DFT results

Crystal  Case  Functional  Remark  Energy of the heaped or upright form less the flat-lying form [eV]
3-atom Mo cluster on TiN(111) terminated by a complete NH layer at the positions of the next N layer  without surface reaction  PBEsol  the same calculation in r2SCAN+rVV10 missed its lab check; rests on an intact structure that is metastable against reacting with the surface; an idealized termination  -0.42
Ag_2 cluster on α-cristobalite SiO₂(101) with 4.9 single silanols per nm²  without surface reaction  HSE06+D3(BJ)//r²SCAN+rVV10  the same calculation in r2SCAN+rVV10 missed its lab check; the flat form isn't level  -0.02